Relaxed structures from a DFT study of GaMe3 adsorbed on bare GaSb(110)

They can include metastable forms and reference structures, such as a clean host or a free molecule. Learned potentials proposed many of the starting structures, and made any amorphous part.

A slab (C3Ga31H9Sb30), relaxed in r2SCAN+rVV10 with the first 24 atoms held:
73
Lattice="12.9496 0 0 0 12.209 0 0 0 30" pbc="T T F"
Sb 2.157 4.775 5.002
Sb 6.475 4.777 5
Sb 10.793 4.775 5.002
Sb 2.159 10.876 5
Sb 6.475 10.875 5.001
Sb 10.791 10.876 5
Ga 0 3.484 5.759
Ga 4.317 3.487 5.758
Ga 8.633 3.487 5.758
Ga 0 9.585 5.756
Ga 4.316 9.586 5.758
Ga 8.633 9.586 5.758
Sb 0 1.48 7.437
Sb 4.318 1.482 7.436
Sb 8.632 1.482 7.436
Ga 2.156 6.043 7.356
Ga 6.475 6.041 7.355
Ga 10.794 6.043 7.356
Sb 0 7.59 7.443
Sb 4.316 7.584 7.438
Sb 8.634 7.584 7.438
Ga 2.16 12.147 7.351
Ga 6.475 12.145 7.352
Ga 10.789 12.147 7.351
Ga 0.015 3.047 9.577
Ga 4.32 3.025 9.596
Ga 8.623 3.034 9.587
Sb 2.168 4.586 9.594
Sb 6.471 4.579 9.59
Sb 10.791 4.57 9.582
Ga 4.314 9.131 9.593
Ga 12.947 9.144 9.594
Ga 8.626 9.152 9.568
Sb 2.16 10.682 9.59
Sb 6.465 10.683 9.592
Sb 10.79 10.689 9.583
Sb 8.62 1.445 11.716
Sb 0.013 1.48 11.71
Sb 4.33 1.46 11.744
Sb 8.618 7.632 11.71
Ga 2.147 6.055 11.826
Ga 6.489 6.054 11.815
Ga 10.765 6.086 11.77
Sb 4.317 7.586 11.755
Sb 12.941 7.606 11.756
Ga 2.166 12.135 11.832
Ga 10.806 12.15 11.816
Ga 6.472 12.091 11.867
Ga 0.073 3.443 13.419
Ga 8.545 3.418 13.408
Ga 4.301 3.468 13.411
Ga 4.325 9.579 13.456
Ga 12.941 9.594 13.477
Ga 8.662 9.449 13.626
Sb 10.771 4.654 14.042
Sb 2.17 4.788 14.195
Sb 6.451 4.771 14.176
Sb 6.488 10.841 14.227
Sb 2.167 10.881 14.19
Sb 10.794 10.937 14.153
H 9.809 7.938 14.56
H 12.671 7.48 15.091
H 8.275 7.233 15.26
C 9.226 7.724 15.461
C 12.392 7.35 16.144
H 9.139 8.58 16.13
Ga 10.623 6.459 16.259
H 0.247 6.79 16.623
H 12.333 8.338 16.609
H 9.078 4.816 17.486
C 10.029 5.296 17.724
H 10.766 4.521 17.938
H 9.889 5.891 18.631

A slab (C3Ga31H9Sb30), relaxed in r2SCAN+rVV10 with the first 24 atoms held:
73
Lattice="12.9496 0 0 0 12.209 0 0 0 30" pbc="T T F"
Sb 2.157 4.775 5.002
Sb 6.475 4.777 5
Sb 10.793 4.775 5.002
Sb 2.159 10.876 5
Sb 6.475 10.875 5.001
Sb 10.791 10.876 5
Ga 0 3.484 5.759
Ga 4.317 3.487 5.758
Ga 8.633 3.487 5.758
Ga 0 9.585 5.756
Ga 4.316 9.586 5.758
Ga 8.633 9.586 5.758
Sb 0 1.48 7.437
Sb 4.318 1.482 7.436
Sb 8.632 1.482 7.436
Ga 2.156 6.043 7.356
Ga 6.475 6.041 7.355
Ga 10.794 6.043 7.356
Sb 0 7.59 7.443
Sb 4.316 7.584 7.438
Sb 8.634 7.584 7.438
Ga 2.16 12.147 7.351
Ga 6.475 12.145 7.352
Ga 10.789 12.147 7.351
Ga 0.001 3.027 9.593
Ga 4.317 3.04 9.581
Ga 8.637 3.046 9.571
Sb 2.155 4.577 9.591
Sb 6.474 4.583 9.586
Sb 10.799 4.579 9.594
Ga 4.305 9.149 9.58
Ga 8.642 9.14 9.587
Ga 12.948 9.136 9.599
Sb 2.151 10.69 9.591
Sb 6.476 10.676 9.583
Sb 10.794 10.686 9.59
Sb 4.319 1.503 11.734
Sb 8.644 1.518 11.713
Sb 4.305 7.578 11.715
Sb 8.641 7.561 11.722
Sb 12.942 7.566 11.743
Sb 0.001 1.482 11.754
Ga 2.152 6.023 11.839
Ga 6.465 6.041 11.826
Ga 2.169 12.158 11.823
Ga 6.488 12.187 11.778
Ga 10.78 12.158 11.817
Ga 10.793 6.002 11.859
Ga 4.245 9.548 13.417
Ga 8.709 9.538 13.415
Ga 0.007 9.574 13.409
Ga -0.001 3.474 13.452
Ga 4.323 3.456 13.494
Ga 8.621 3.387 13.573
Sb 6.482 10.774 14.061
Sb 10.79 4.749 14.219
Sb 2.155 4.769 14.198
Sb 6.472 4.812 14.159
Sb 2.143 10.888 14.19
Sb 10.812 10.88 14.179
H 7.675 1.78 14.59
H 4.679 1.475 14.872
H 9.028 1.083 15.553
C 8.058 1.575 15.6
C 4.82 1.381 15.958
H 8.103 2.487 16.2
Ga 6.538 0.425 16.269
H 3.938 0.877 16.357
H 4.881 2.382 16.396
H 7.758 10.878 17.695
C 6.834 11.446 17.805
H 6.006 10.746 17.929
H 6.91 12.043 18.717

A slab (C3Ga31H9Sb30), relaxed in r2SCAN+rVV10 with the first 24 atoms held:
73
Lattice="12.9496 0 0 0 12.209 0 0 0 30" pbc="T T F"
Sb 2.157 4.775 5.002
Sb 6.475 4.777 5
Sb 10.793 4.775 5.002
Sb 2.159 10.876 5
Sb 6.475 10.875 5.001
Sb 10.791 10.876 5
Ga 0 3.484 5.759
Ga 4.317 3.487 5.758
Ga 8.633 3.487 5.758
Ga 0 9.585 5.756
Ga 4.316 9.586 5.758
Ga 8.633 9.586 5.758
Sb 0 1.48 7.437
Sb 4.318 1.482 7.436
Sb 8.632 1.482 7.436
Ga 2.156 6.043 7.356
Ga 6.475 6.041 7.355
Ga 10.794 6.043 7.356
Sb 0 7.59 7.443
Sb 4.316 7.584 7.438
Sb 8.634 7.584 7.438
Ga 2.16 12.147 7.351
Ga 6.475 12.145 7.352
Ga 10.789 12.147 7.351
Ga 0.001 3.037 9.585
Ga 4.321 3.046 9.57
Ga 8.634 3.026 9.593
Sb 2.157 4.583 9.585
Sb 6.482 4.578 9.593
Sb 10.789 4.575 9.591
Ga 4.325 9.139 9.587
Ga 8.63 9.13 9.595
Ga 12.937 9.155 9.583
Sb 2.16 10.678 9.583
Sb 6.479 10.684 9.589
Sb 10.78 10.691 9.592
Sb 0.003 1.501 11.741
Sb 4.33 1.522 11.712
Sb 4.324 7.556 11.72
Sb 8.623 7.564 11.742
Sb 12.936 7.58 11.714
Sb 8.632 1.482 11.755
Ga 2.145 6.042 11.822
Ga 10.785 6.024 11.836
Ga 2.177 12.189 11.777
Ga 6.461 12.157 11.817
Ga 10.8 12.158 11.825
Ga 6.475 5.996 11.862
Ga 4.394 9.531 13.412
Ga 12.877 9.548 13.419
Ga 8.641 9.571 13.409
Ga 0.008 3.466 13.488
Ga 8.628 3.475 13.454
Ga 4.299 3.373 13.592
Sb 2.168 10.769 14.055
Sb 6.469 4.745 14.223
Sb 2.155 4.819 14.157
Sb 10.786 4.77 14.194
Sb 6.495 10.876 14.178
Sb 10.775 10.888 14.191
H 3.28 1.792 14.569
H 0.341 1.455 14.929
H 4.704 1.105 15.45
C 3.734 1.591 15.547
C 0.521 1.347 16.007
H 3.786 2.49 16.165
Ga 2.252 0.404 16.262
H 12.608 0.83 16.429
H 0.583 2.345 16.454
H 3.585 10.895 17.63
C 2.647 11.432 17.78
H 1.849 10.704 17.932
H 2.74 12.026 18.693

A slab (C3Ga31H9Sb30), relaxed in r2SCAN+rVV10 with the first 24 atoms held:
73
Lattice="12.9496 0 0 0 12.209 0 0 0 30" pbc="T T F"
Sb 2.157 4.775 5.002
Sb 6.475 4.777 5
Sb 10.793 4.775 5.002
Sb 2.159 10.876 5
Sb 6.475 10.875 5.001
Sb 10.791 10.876 5
Ga 0 3.484 5.759
Ga 4.317 3.487 5.758
Ga 8.633 3.487 5.758
Ga 0 9.585 5.756
Ga 4.316 9.586 5.758
Ga 8.633 9.586 5.758
Sb 0 1.48 7.437
Sb 4.318 1.482 7.436
Sb 8.632 1.482 7.436
Ga 2.156 6.043 7.356
Ga 6.475 6.041 7.355
Ga 10.794 6.043 7.356
Sb 0 7.59 7.443
Sb 4.316 7.584 7.438
Sb 8.634 7.584 7.438
Ga 2.16 12.147 7.351
Ga 6.475 12.145 7.352
Ga 10.789 12.147 7.351
Ga 4.322 3.018 9.601
Ga 8.637 3.019 9.597
Ga 12.94 3.016 9.6
Sb 2.152 4.551 9.566
Sb 6.477 4.562 9.584
Sb 10.789 4.566 9.578
Ga 4.321 9.148 9.584
Ga 8.636 9.149 9.582
Ga 12.944 9.166 9.574
Sb 2.163 10.694 9.594
Sb 6.48 10.692 9.59
Sb 10.79 10.705 9.594
Ga 2.1 6.095 11.719
Sb 4.307 7.565 11.714
Sb 8.62 7.574 11.713
Sb 12.89 7.596 11.705
Sb 0.025 1.54 11.78
Sb 4.325 1.466 11.76
Sb 8.659 1.487 11.767
Ga 6.469 6.028 11.808
Ga 10.763 6.014 11.81
Ga 2.14 12.153 11.836
Ga 6.495 12.15 11.83
Ga 10.836 12.17 11.836
Ga 4.383 3.49 13.416
Ga 8.695 3.504 13.443
Ga 4.323 9.553 13.398
Ga 8.613 9.562 13.4
Ga 12.931 9.567 13.41
Ga 12.948 3.258 13.793
Sb 2.231 4.853 14.063
Sb 6.523 4.786 14.177
Sb 10.833 4.826 14.168
Sb 2.159 10.815 14.16
Sb 10.77 10.842 14.166
Sb 6.466 10.854 14.173
H 11.777 1.632 15.014
H 0.429 0.91 15.22
C 12.777 1.796 15.428
H 3.111 1.553 15.486
Ga 1.329 3.25 16.181
C 2.888 2.091 16.41
H 12.566 1.843 16.506
H 3.756 2.684 16.701
H 12.568 5 16.935
H 2.699 1.348 17.189
C 0.442 4.473 17.416
H 1.159 5.206 17.785
H 0.046 3.914 18.268

A slab (C3Ga31H9Sb30), relaxed in r2SCAN+rVV10 with the first 24 atoms held:
73
Lattice="12.9496 0 0 0 12.209 0 0 0 30" pbc="T T F"
Sb 2.157 4.775 5.002
Sb 6.475 4.777 5
Sb 10.793 4.775 5.002
Sb 2.159 10.876 5
Sb 6.475 10.875 5.001
Sb 10.791 10.876 5
Ga 0 3.484 5.759
Ga 4.317 3.487 5.758
Ga 8.633 3.487 5.758
Ga 0 9.585 5.756
Ga 4.316 9.586 5.758
Ga 8.633 9.586 5.758
Sb 0 1.48 7.437
Sb 4.318 1.482 7.436
Sb 8.632 1.482 7.436
Ga 2.156 6.043 7.356
Ga 6.475 6.041 7.355
Ga 10.794 6.043 7.356
Sb 0 7.59 7.443
Sb 4.316 7.584 7.438
Sb 8.634 7.584 7.438
Ga 2.16 12.147 7.351
Ga 6.475 12.145 7.352
Ga 10.789 12.147 7.351
Ga 0.001 3.014 9.6
Ga 4.308 3.035 9.582
Ga 8.631 3.033 9.595
Sb 2.147 4.569 9.584
Sb 6.471 4.576 9.582
Sb 10.798 4.566 9.586
Ga 0.005 9.14 9.598
Ga 4.303 9.144 9.582
Ga 8.649 9.16 9.572
Sb 2.156 10.692 9.591
Sb 6.473 10.678 9.577
Sb 10.802 10.698 9.595
Ga 6.424 0.05 11.716
Sb 4.295 7.521 11.688
Sb 0.024 7.56 11.732
Sb 8.639 7.555 11.68
Sb 0.014 1.489 11.78
Sb 8.631 1.518 11.781
Sb 4.295 1.602 11.774
Ga 6.478 6.011 11.833
Ga 10.808 6.028 11.817
Ga 2.208 12.186 11.802
Ga 10.787 12.176 11.822
Ga 2.152 5.954 11.868
Ga 4.155 9.463 13.395
Ga 8.775 9.495 13.392
Ga 12.941 9.556 13.406
Ga 0.033 3.502 13.475
Ga 8.605 3.548 13.468
Ga 4.344 3.194 13.921
Sb 6.453 10.656 13.893
Sb 2.199 4.751 14.227
Sb 6.448 4.831 14.171
Sb 10.804 4.791 14.18
Sb 2.126 10.882 14.171
Sb 10.815 10.887 14.194
H 5.62 1.391 14.842
H 8.426 1.305 15.272
C 4.725 1.794 15.343
H 3.936 1.048 15.424
Ga 6.429 12.157 16.123
C 8.027 1.074 16.263
H 4.963 2.25 16.304
H 8.809 0.553 16.82
H 7.793 2.007 16.781
H 4.317 11.117 17.1
C 5.281 11.415 17.513
H 5.757 10.533 17.947
H 5.117 12.147 18.304

A slab (C3Ga31H9Sb30), relaxed in r2SCAN+rVV10 with the first 24 atoms held:
73
Lattice="12.9496 0 0 0 12.209 0 0 0 30" pbc="T T F"
Sb 2.157 4.775 5.002
Sb 6.475 4.777 5
Sb 10.793 4.775 5.002
Sb 2.159 10.876 5
Sb 6.475 10.875 5.001
Sb 10.791 10.876 5
Ga 0 3.484 5.759
Ga 4.317 3.487 5.758
Ga 8.633 3.487 5.758
Ga 0 9.585 5.756
Ga 4.316 9.586 5.758
Ga 8.633 9.586 5.758
Sb 0 1.48 7.437
Sb 4.318 1.482 7.436
Sb 8.632 1.482 7.436
Ga 2.156 6.043 7.356
Ga 6.475 6.041 7.355
Ga 10.794 6.043 7.356
Sb 0 7.59 7.443
Sb 4.316 7.584 7.438
Sb 8.634 7.584 7.438
Ga 2.16 12.147 7.351
Ga 6.475 12.145 7.352
Ga 10.789 12.147 7.351
Sb 2.169 10.651 9.548
Ga 4.32 3.048 9.578
Ga 8.633 3.035 9.586
Ga 0 3.052 9.577
Sb 2.16 4.595 9.601
Sb 6.48 4.584 9.588
Sb 10.786 4.586 9.59
Ga 4.333 9.11 9.614
Ga 8.627 9.128 9.596
Ga 12.942 9.136 9.598
Sb 6.473 10.673 9.578
Sb 10.784 10.674 9.586
Sb 4.351 1.476 11.715
Sb 8.615 1.466 11.723
Sb 12.943 1.476 11.709
Ga 2.175 12.187 11.7
Ga 10.782 6.05 11.824
Ga 2.221 6.071 11.838
Ga 6.436 6.054 11.817
Sb 0.01 7.575 11.75
Sb 8.617 7.585 11.757
Sb 4.335 7.662 11.811
Ga 6.48 12.09 11.832
Ga 10.781 12.149 11.806
Ga 4.328 3.467 13.41
Ga 8.636 3.462 13.402
Ga 12.948 3.472 13.395
Ga 8.582 9.591 13.44
Ga 12.807 9.575 13.424
Sb 2.216 10.647 13.876
Ga 4.497 9.135 14.025
Sb 2.16 4.742 14.165
Sb 6.486 4.753 14.164
Sb 10.792 4.754 14.166
Sb 6.466 10.9 14.191
Sb 10.725 10.909 14.189
H 4.548 1.24 15.244
H 12.535 1.252 15.19
Ga 2.064 0.559 15.411
H 3.358 7.485 15.646
C 4.282 8.064 15.672
H 5.124 7.376 15.777
C 0.335 1.274 15.985
C 3.781 1.277 16.022
H 0.447 2.29 16.367
H 3.67 2.299 16.389
H 4.264 8.732 16.535
H 12.893 0.643 16.789
H 4.151 0.653 16.842

A slab (C3Ga31H9Sb30), relaxed in r2SCAN+rVV10 with the first 24 atoms held:
73
Lattice="12.9496 0 0 0 12.209 0 0 0 30" pbc="T T F"
Sb 2.157 4.775 5.002
Sb 6.475 4.777 5
Sb 10.793 4.775 5.002
Sb 2.159 10.876 5
Sb 6.475 10.875 5.001
Sb 10.791 10.876 5
Ga 0 3.484 5.759
Ga 4.317 3.487 5.758
Ga 8.633 3.487 5.758
Ga 0 9.585 5.756
Ga 4.316 9.586 5.758
Ga 8.633 9.586 5.758
Sb 0 1.48 7.437
Sb 4.318 1.482 7.436
Sb 8.632 1.482 7.436
Ga 2.156 6.043 7.356
Ga 6.475 6.041 7.355
Ga 10.794 6.043 7.356
Sb 0 7.59 7.443
Sb 4.316 7.584 7.438
Sb 8.634 7.584 7.438
Ga 2.16 12.147 7.351
Ga 6.475 12.145 7.352
Ga 10.789 12.147 7.351
Sb 6.467 4.543 9.549
Ga 0.008 3.022 9.597
Ga 4.301 3.005 9.615
Ga 8.642 3.026 9.594
Sb 2.161 4.568 9.579
Sb 10.799 4.566 9.587
Ga 0.002 9.145 9.59
Ga 4.314 9.153 9.578
Ga 8.636 9.158 9.576
Sb 2.156 10.692 9.588
Sb 6.474 10.7 9.6
Sb 10.798 10.693 9.589
Ga 6.461 6.081 11.699
Sb 0.021 7.57 11.723
Sb 4.285 7.579 11.713
Sb 8.642 7.58 11.707
Sb 0.021 1.48 11.758
Sb 8.627 1.47 11.75
Sb 4.304 1.558 11.813
Ga 2.156 5.985 11.834
Ga 10.804 6.044 11.806
Ga 2.202 12.16 11.818
Ga 6.417 12.173 11.838
Ga 10.804 12.156 11.824
Ga 0.056 3.486 13.44
Ga 8.778 3.472 13.422
Ga 0.001 9.566 13.402
Ga 4.307 9.568 13.41
Ga 8.64 9.575 13.393
Sb 6.423 4.548 13.88
Ga 4.142 3.035 14.026
Sb 2.171 4.797 14.192
Sb 10.863 4.803 14.189
Sb 6.477 10.841 14.166
Sb 2.152 10.857 14.164
Sb 10.795 10.858 14.165
H 9.056 7.339 15.178
H 4.093 7.333 15.256
Ga 6.578 6.668 15.418
H 5.27 1.37 15.639
C 4.355 1.963 15.672
H 3.504 1.288 15.786
C 4.859 7.374 16.034
C 8.314 7.372 15.979
H 4.96 8.395 16.406
H 8.216 8.391 16.358
H 4.393 2.631 16.535
H 8.705 6.741 16.783
H 4.497 6.742 16.851
